First-principles data

PBEsol ΔSCF on r2SCAN+rVV10 geometries predicts that a surface Mo atom (bonded to 10 Mo, and to F of the adsorbate; 0.2 Å above the adsorbate-free surface's top heavy atom; one of 3 alike) beside intact adsorbed TiF4 on bare Mo(110) surface (coverage 0.89 per nm²) (remark: its lab check passed, but had no case like this) has a core-level Mo 3d5/2 binding energy (from the Fermi level, calibrated to one measured line) of 228.00 eV and a core-level Mo 3d5/2 binding-energy shift (relative to the substrate's own line) of 0.11 eV.